First-principles data

TiVN2 (R-3m), non-spin-polarized
functional: r2SCAN
mass density: 5.83 g/cc
atomisation energy per atom: 6.29 eV per atom
electronic density of states at the Fermi level N(E_F): 0.539 per eV per atom

CsAuThTe3 (Cmcm)
functional: r2SCAN+rVV10
mass density: 7.22 g/cc
energy above the lowest-energy combination of other phases: -42 meV/atom
atomisation energy per atom: 4.26 eV per atom